Task: estimate the LAK on r2SCAN geometries result for an O atom (bonded to 2 In, 1 Ga and 1 Zn; 2.71 Å from the defect) at an O vacancy holding one H (charge -1; as H on metal; the missing O was bonded to 1 In, 1 Ga and 2 Zn; nearest metals Zn at 1.9 Å, Zn at 2.1 Å, In at 2.7 Å, Ga at 2.7 Å and Zn at 3.1 Å) in InGaZnO₄ (amorphous) (remark: such values missed their lab check; a learned potential made the glass; metals trap two of the electrons, and in HSE06 such forms are almost never as stable as charge +1).
Answer: oxygen-17 quadrupolar coupling C_Q -1.10 MHz